Compound; Symmetry; Case; Functional; Remark; Result
AlN(0001) with OH and H₂O coadsorbed in a 3:1 ratio and occupying all top-layer Al sites; -; "band of the Al-O stretch of OH bonded to Al (mixed with the bend of OH bonded to Al; motion of the slab's own bonds; the higher in wavenumber of 2 such; 2 modes per cell), 1.0 nm² supercell"; rev-vdW-DF2; the slab has an unscreened polarization field; intensity-weighted mean harmonic frequency 789 cm^-1
hexagonal La2O3; P-3m1; F on O's site next to Si on La's site, charge +2, at a 6-fold site of O, Cs symmetry, local vibrational mode: the 2nd highest of 4; r2SCAN meta-GGA; its lab check passed, but had no case like this; "wave number within the harmonic approximation 863 cm^-1; ω_harm (70-site cell, 1 k-point) 856 cm^-1; wavenumber ν̃ in the harmonic approximation (Si-30 replacing Si-28 on the defect's Si site) 849 cm^-1; harmonic vibrational frequency with ¹⁸O substituted for ¹⁶O at an O site 1.65 Å from the defect Si atom 849 cm^-1"
rhombohedral perovskite AlLaO₃; -; complex formed by a Mg-for-Al substitution and a N-for-O substitution, charge +4, C1 symmetry, local vibrational mode: the 3rd highest of 4 found about its light atoms, mostly of atoms other than the defect's N and Mg; r2SCAN meta-GGA; its lab check passed, but had no case like this; "wave number within the harmonic approximation 823 cm^-1; harmonic wavenumber after ¹⁴N → ¹⁵N isotopic substitution at the defect N atom 820 cm^-1"
wurtzite GaN; No. 186; complex formed by a F interstitial defect and a F interstitial defect, charge -2, Cs symmetry, local vibrational mode: the 2nd highest of 3 found about its light atoms, shared by the defect's F and F, in a phonon gap; PBEsol at r2SCAN's lattice; its lab check passed, but had no case like this; ω_harm (72-site cell, 1 k-point) 416 cm^-1